r²SCAN gives tetragonal ThAl4C4 (No. 87) a shear elastic modulus of 113 GPa and a Young's modulus of 279 GPa. r²SCAN predicts that cubic LaPd3S4 (No. 223) has a shear elastic modulus of 36 GPa and a Young's modulus of 98 GPa. r2SCAN+rVV10 predicts that Li4F3 (R-3m) has a shear elastic modulus of 25 GPa and a Young's modulus of 65 GPa. r²SCAN gives InVO4 (Cmcm) a shear elastic modulus of 45 GPa and a Young's modulus of 116 GPa.